## orthorhombic K2Au2ZrTe4 in No. 21
HSE06 results
incompressibility: 23 GPa

## monoclinic bismuth tantalate (BiTaO4) in No. 8, (010) surface, 3.9 Å film
WC results
IP: 6.52 eV

## Ta2S, two-dimensional structure
PBEsol results
workfunction: 3.93 eV

## hexagonal Hf2Pt3Ni3 in No. 194, Y_Hf defect (site 2 of 2), 1 in 12
AM05 results
density of states within about 0.4 eV of the Fermi energy: 0.396 states/eV per atom